{"formula": "In4SrBaO8", "sg": "Pm", "xc": "PBEsol", "aggregate compressional wave velocity V_P [km/s]": 5.092, "transverse elastic wave velocity in the polycrystal [km/s]": 2.590, "elastic Debye temperature θ_D [K]": 349.5}